First-principles data

Compound  Symmetry  Method  Remark  Energy of mixing from Cs3AgF4 and Rb3AgF4 in the Immm structure [meV/atom]
Cs₂RbAgF₄  #71  vdW-DF3-opt2  doubtful: the cell and its end members may not have kept one structure  16.65